Computed values

Within r2SCAN+rVV10 with HSE06 band edges + a hydrogenic model with r2SCAN's band mass, an arsenic dopant on a tellurium site in rhombohedral antimony tritelluride (Wyckoff 6c, CN = 3 (Sb), d$_{avg}$ = 3.00 Å) (remark: an unsure finite-size correction; spin-orbit coupling matters here, and is left out; this method missed its lab check) is found to have a (0/−1) CTL above the VBM of 0.00 eV and a (0/−1) CTL below the CBM of 0.43 eV.